First-principles data

* lithium mercury thallium telluride (LiHg₂TlTe₄) in I4̄2m, #121: GGA-PBEsol incompressibility 31 GPa
* Cu in Fm-3m: GGA-PBEsol incompressibility 165 GPa [expt.: bulk modulus 142 GPa (0 K)]
* VRh2 in I4/mmm: r²SCAN incompressibility 250 GPa
* Hg1 Li2 S1 Se3 Si1 in Cm, #8: PET-MAD-S 1.6 (machine-learned potential) incompressibility 38 GPa